DFT results

[ωB97M-V//r²SCAN+rVV10] a-Al2O3 with a surface OH coverage of 7.2 per nm², inhibitor layer of (diethylamino)trimethylsilane (bound by SiMe3(NEt2) + H* → SiC3H9* + C4H11N), simulation cell cross-section 1.11 nm² (remark: r2SCAN+rVV10 missed its lab check on layers' densities and losses; one patch of a glass that a learned potential made; the slab has a lower form; this layer may not form): saturation coverage (until sites run out or further molecules gain over 0.5 eV less than the first) = 2.7 molecules per nm²
[r²SCAN+rVV10] a-SiO2 with a surface OH coverage of 4.1 per nm², inhibitor layer of trimethoxy(propyl)silane (bound by Si(nPr)(OMe)3 + H* → SiC5H13O2* + CH4O), simulation cell cross-section 1.45 nm² (remark: this method missed its lab check on layers' densities and losses; one patch of a glass that a learned potential made; the slab has a lower form; this layer may not form): saturation coverage (until sites run out or further molecules gain over 0.6 eV less than the first) = 2.8 molecules per nm²
[rev-vdW-DF2//r²SCAN+rVV10] bare W(110), inhibitor layer of pyrrole (bound by pyrrole → C4H4N* + ½ H2), 1.48 nm² cell (remark: r2SCAN+rVV10 missed its lab check on layers' densities and losses; the full layer is unfavourable at 200 °C and 100 Pa): saturation coverage (until sites run out or further molecules gain over 2.0 eV less than the first) = 4.7 molecules per nm²
[optB88-vdW//r²SCAN+rVV10] bare TiN(100) surface, inhibitor layer of trimethoxy(phenyl)silane (bound by SiPh(OMe)3 → SiC8H11O2* + CH3O*), simulation cell cross-section 1.78 nm² (remark: r2SCAN+rVV10 missed its lab check on layers' densities and losses; the full layer's count is a toss-up): saturation coverage (until sites run out or further molecules gain over 0.5 eV less than the first) = 1.7 molecules per nm²
[r²SCAN+rVV10] a-HfO2 with a surface OH coverage of 6.7 per nm², inhibitor layer of butyltrihydroxysilane (bound by Si(nBu)(OH)3 + OH* → SiC4H11O3* + H2O), simulation cell cross-section 1.19 nm² (remark: this method missed its lab check on layers' densities and losses; one patch of a glass that a learned potential made; sensitive to the site; some protons have moved): saturation coverage (until sites run out or further molecules gain over 1.3 eV less than the first) = 4.2 molecules per nm²
[rev-vdW-DF2//r²SCAN+rVV10] clean (111) surface of copper, inhibitor layer of 2,2,6,6-tetramethyl-3,5-heptanedione (enol) (bound by Hthd → C11H19O2* + ½ H2), simulation cell cross-section 1.48 nm² (remark: r2SCAN+rVV10 missed its lab check on layers' densities and losses): saturation coverage (until sites run out or further molecules gain over 0.5 eV less than the first) = 1.3 molecules per nm²
[ωB97M-V//r²SCAN+rVV10] amorphous Si3N4 with 4.3×10¹⁴ cm⁻² NH2 and 4.3×10¹⁴ cm⁻² NH, inhibitor layer of acetic acid (bound by AcOH + NH2* → C2H3O2* + NH3), simulation cell cross-section 1.16 nm² (remark: r2SCAN+rVV10 missed its lab check on layers' densities and losses; one patch of a glass that a learned potential made; the slab has a lower form): saturation coverage (until sites run out or further molecules gain over 0.6 eV less than the first) = 4.3 molecules per nm²
[r²SCAN+rVV10] clean (110) surface of molybdenum, inhibitor layer of CF3COOH (bound by CF3COOH → C2OF3* + O* + ½ H2), simulation cell cross-section 1.54 nm² (remark: this method missed its lab check on layers' densities and losses; the first product reacted further): saturation coverage (until sites run out or further molecules gain over 2.0 eV less than the first) = 3.9 molecules per nm²
[r²SCAN+rVV10] clean (0001) surface of ruthenium, inhibitor layer of (diethylamino)trimethylsilane (bound by SiMe3(NEt2) → SiC7H18N* + ½ H2), simulation cell cross-section 1.57 nm² (remark: this method missed its lab check on layers' densities and losses): saturation coverage (until sites run out or further molecules gain over 1.0 eV less than the first) = 1.9 molecules per nm²